ScRhAu2 (space group I4/mmm); WC; density of electronic states g(E) within roughly 0.2 eV on either side of the Fermi level: 0.388 states/eV per atom; ⟨v_F⟩: 3.668 10⁵ m/s
ordered K3AuSe1.5S0.5 (space group R3, No. 146); DFT-PBEsol; ε_s: 7.0
Sr2CaMgZn2N4 (space group Amm2); optB86b-vdW; atomic volume: 16.9 A^3/atom
Ni3PdAg (space group C2/c); DFT-HSE06; enthalpy of formation: -0.09 eV atom⁻¹
Ag2Y2Te (space group P-6m2, No. 187), in the Y2Cu2Te lattice; DFT-r2SCAN; density of electronic states g(E) within roughly 0.2 eV on either side of the Fermi level: 0.497 states/eV per atom
MnCr2Ta (space group F-43m, No. 216); MACE-MPA-0 (machine-learned potential); VRH shear modulus G: 90.29 GPa; E_VRH: 236.9 GPa; c11: 371.8 GPa; c12: 129.3 GPa; c44: 74.03 GPa; Poisson's ratio (Hill): 0.312
NiRu3Hf2 (space group R-3m, No. 166); PET-OMat-S (machine-learned potential) (remark: without LO-TO splitting); highest phonon wavenumber at q = 0 (without LO–TO splitting): 304 cm^-1
Al2GaSb3 (space group Cmc21, No. 36); PET-MAD-S 1.6 (machine-learned potential); average lattice thermal conductivity at 300 K: 31.34 W/(m·K); κ_l,avg (300 K, no isotope scattering): 31.93 W/(m·K)
VSc3O4Br4 (space group Fmm2, No. 42); rVV10 (remark: without LO-TO splitting); highest phonon wavenumber at q = 0 (without LO–TO splitting): 631 cm^-1
Au3Sr2Ge (space group R-3m, No. 166); PET-OMat-S (machine-learned potential); min. optical phonon freq. at Γ (imag. as negative): 14.76 cm^-1
AuAgBa2AsP (space group Cm, No. 8); DFT-HSE06 (remark: doubtful); theoretical VBM–CBM gap: 0.22 eV
Zr2N2O (space group I4/mmm, No. 139), (001) plane strained biaxially by +1.6%, remaining dimensions unchanged; r2SCAN0; theoretical lowest direct bandgap: 4.011 eV
PtAlSn (space group F-43m); TPSS; enthalpy of formation: -0.61 eV atom⁻¹
BaCu2HfS4 (space group I222); GW (G₀W₀@r2SCAN); theoretical lowest direct bandgap: 2.493 eV
SnCuAuPd (space group P-1, No. 2); DFT-PBEsol; atomic volume: 15.9 A^3/atom
Mg3AuPt2 (space group P4/mmm, No. 123), at a pressure of 3 GPa; DFT-HSE06; min. optical phonon freq. at Γ (imag. as negative): 63.69 cm^-1